Simulation summary

r²SCAN gives BCoMn (Pmma) a density of 7.45 g/cm³, an energy above competing phases of -64 meV/atom, a cohesive energy of 5.09 eV/atom and a states at Fermi level of 0.34 per eV per atom.

r²SCAN predicts that CaFe4Li4O10Zn (P1) has a density of 3.71 g/cm³, an energy above competing phases of 20 meV/atom and a cohesive energy of 4.84 eV/atom.